Calculated properties

* TaB [Cmcm]: r2SCAN meta-GGA formation energy -0.87 eV per atom
* GaSc$_{3}$O [Cmcm]: r2SCAN+D3(BJ)-ATM formation energy -1.70 eV per atom
* Sc$_{4}$P$_{3}$Te [P6$_{3}$/mmc]: DFT (PBEsol) formation energy -1.54 eV per atom
* RhGe$_{4}$ [P3$_{1}$21]: r2SCAN meta-GGA formation energy -0.13 eV per atom